Calculations on Sr₄BiSbBr₂ [P2/m] (1/1 SL) with PET-OMat-S (machine-learned potential) yield a bulk elastic modulus of 21 GPa.

With PET-OMat-S (machine-learned potential), we obtain for TiSnS₄ [P4̄m2] (2/2 SL) a bulk elastic modulus of 40 GPa.

Calculations on ordered Sr₀.₅Ca₀.₅O [P3̄m1] (3/3 SL) with MACE-MPA-0+D3(BJ) (machine-learned potential) yield a bulk elastic modulus of 100 GPa.

Calculations on MnCoNi₂ [P4/mmm] with PET-OMat-S (machine-learned potential) yield a bulk elastic modulus of 156 GPa.

Calculations on HfSnTe4 [P3m1] (1 + 1 superlattice) with MACE-MPA-0 (machine-learned potential) (remark: doubtful: it relaxed to a cell whose proportions differ from the given one's by over 8%) yield a bulk elastic modulus of 14 GPa.

With SevenNet-0 (machine-learned potential), we obtain for HfTiO [P2/c] (2/2 SL) a bulk elastic modulus of 231 GPa.

With EAM (force field), we obtain for Ta2MoFe [P4/mmm] a bulk elastic modulus of 185 GPa.

With EAM (force field), we obtain for Ti₂AgAu [P2/m] (2/2 SL) a bulk elastic modulus of 120 GPa.

With PET-MAD-S 1.6 (machine-learned potential), we obtain for Cu₂AlGaTe₄ [Pc] (2/2 SL) a bulk elastic modulus of 52 GPa.

With DFT (r2SCAN), we obtain for γ-TiAl a bulk elastic modulus of 121 GPa. In the lab, TiAl (γ, P4/mmm) shows a bulk modulus of 111 GPa.

With r²SCAN+rVV10, we obtain for HfNbSe₂Te₂ [P3m1] a bulk elastic modulus of 33 GPa.

Calculations on CsRbMg2Sb2 [P4mm] with DFT (PBEsol) yield a bulk elastic modulus of 20 GPa.

With MACE-MPA-0 (machine-learned potential), we obtain for YBiIn2O6 [P-6m2] (2 + 2 superlattice) a bulk elastic modulus of 138 GPa.

Calculations on GeS2 [I-42d] with DFT (r2SCAN) yield a bulk elastic modulus of 24 GPa. In experiments on GeS2 (amorphous), the bulk modulus is 13.5 GPa.

Calculations on BaSrFeRuO6 [R-3m] (2 + 2 superlattice) with PET-OMat-S (machine-learned potential) yield a bulk elastic modulus of 146 GPa.

Calculations on SrPt₂SnSi [P4/nmm] with PET-MAD-S 1.6 (machine-learned potential) yield a bulk elastic modulus of 106 GPa.